Calculated properties

formula & symmetry & system & theory & result \\
\hline
monoclinic SnO(SO$_4$) & C2/c, monoclinic & - & HSE06 with spin-orbit coupling where it matters, at 300 K & HSE06 electron DOS mass 0.61 mₑ \\
tetragonal Sc$_4$TeS$_4$ & I4/m, tetragonal & (001)-oriented surface & r²SCAN & E$_{ad}$ (intact H$_2$, r2SCAN) -0.17 eV \\